Calculated properties

- ZrCoCu$_2$ (I4/mmm): r²SCAN lattice parameter along the a axis 3.598 Å, unit cell dimension c 8.305 Å